Calculated properties

According to r2SCAN meta-GGA, NaCdSb (Pnma) (temperature: 600, doping: 20) has a transport effective mass of electrons for n = 10²⁰ cm⁻³ at 600 K of 0.22 mₑ, a N<sub>v</sub>*K* for electrons (n = 10²⁰ cm⁻³, T = 600 K) of 3.0, a (S²σ)_max for electron doping along the highest-PF axis (CRTA, τ = 10 fs, T = 600 K) of 27.3 μW/(cm K²), a conductivity effective mass at a hole concentration of 10²⁰ cm⁻³ and 600 K of 0.63 mₑ, a p-type Fermi surface complexity factor N<sub>v</sub>*K* at 10²⁰ cm⁻³ and 600 K of 1.4 and a p-type PF_max (best axis, 600 K, τ = 10 fs) of 14.4 μW/(cm K²).
According to r2SCAN meta-GGA, Li3Al4 (P-4m2) has a ΔH<sub>f</sub> of -0.12 eV atom⁻¹.
According to r2SCAN meta-GGA, Mg2CdAs2 (P3m1) has a cell volume per atom of 21.7 Å3/atom.
According to GGA-PBE, Li<sub>2</sub>MgAs (F-43m) has a net spin moment of 0.00 μB per atom.
At the DFT-LDA level, RbBO<sub>2</sub> (Fd-3m) shows a high-frequency dielectric constant of 3.43, a frequency of the lowest Γ-point optical mode of 148 cm^-1, a highest optical phonon frequency for q → 0 including the nonanalytic term of 1024 cm^-1 and a width of the negative-permittivity region between 770 and 1250 cm⁻¹ of 180 cm^-1.
At the r2SCAN+rVV10, at 300 K with vibrations level, LiTlTe (P4/nmm) shows a vibrationally corrected r²SCAN volume at 300 K of 28.84 Å3/atom.
According to DD-r2SCANH with spin-orbit coupling, RbAgBi<sub>2</sub>O<sub>4</sub> (C2/m) has a computed bandgap energy of 3.70 eV.
According to GGA-PBEsol, YCoGa5 (P4/mmm) has a resistivity of a square wire of width 8 nm at 300 K of 23.7 uOhm cm.
According to r2SCAN meta-GGA, TlGaSe2 (I4/mcm) has a computed bandgap energy of 0.85 eV. Measurements on TlGaSe2 (monoclinic, C2/c) find a band gap of 1.95 eV (indirect).
At the r2SCAN+D4 level, ZrTeSe (P3m1) shows a width of the photon-energy interval showing hyperbolic behaviour of 0.00 eV, a chroma of 26, a CIE L* of 69, a red–green coordinate a* of 7, a color coordinate b* of 25 and a −ε<sub>1</sub>/ε<sub>2</sub> at 633 nm of 0.22.
According to r2SCAN, averaged at 300 K, Ca<sub>3</sub>Hg<sub>2</sub>I<sub>6</sub> (R-3m) has a direction-averaged hole mass of 8.04 mₑ.
At the r2SCAN meta-GGA level, Zr<sub>4</sub>NbZn<sub>3</sub> (Im-3m) shows a cell volume per atom of 18.9 Å3/atom.
At the r2SCAN, from the optical spectrum level, HfGeSe (P4/nmm) (wavelength: 633, thickness: 10) shows a free-carrier plasma frequency ω<sub>p</sub> of 2.74 eV.
According to r2SCAN meta-GGA, Lu3SiC (Pm-3m) has a net spin moment of 0.00 μB per atom.
At the r2SCAN with independent particles and HSE06's gap level, NbSbO4 (Pnna) shows an ε<sub>∞</sub> (IPA) of 5.26, a constringence of 18.0, a difference in optical absorption threshold between polarizations of 0.08 eV and an α at λ = 589 nm of 0.00 per μm.
At the GGA-PBEsol level, Hf<sub>2</sub>GaSb<sub>3</sub> (P-4m2) shows a D<sub>calc</sub> of 10.18 g/cc and a N(E<sub>F</sub>) of 0.36 per eV per atom.